OsSi2 [Cmce], (001) surface, 10.3 Å film / TM (remark: doubtful: it includes the strain energy of another functional's geometry) / surface formation energy 2.48 J/m²
orthorhombic WIrCo2 [Ama2], Ru_Co defect (next to 6 Co, 2 Ir and 4 W), 1 in 16 / HSE12s / average DOS within approximately ±0.4 eV of the Fermi level 0.392 states/eV per atom / DOS spin polarization near EF 27.55 % / net μ_spin per cell 25.67 Bohr magnetons / highest spin magnetic moment among all atomic sites 2.215 Bohr magnetons